First-principles data

La2BaSi28N40 (space group No. 1)
functional: r2SCAN
crystallographic density Dx: 3.44 g/cc
E_hull (compound itself excluded from the hull): 60 meV/atom
cohesive energy: 5.97 eV/atom

TiBBi (space group No. 63)
functional: r2SCAN
crystallographic density Dx: 8.21 g/cc
E_hull (compound itself excluded from the hull): 132 meV/atom
cohesive energy: 4.89 eV/atom
density of states at the Fermi energy: 0.35 per eV per atom